Calculated properties

| Crystal | Space group | Case | Method | Substitutional energy [eV] |
|---|---|---|---|---|
| HfN₄NbZr₂ | No. 123 | Ti replacing Zr, 1 of 8 replaced | MACE-MPA-0 (machine-learned potential) | 0.10 |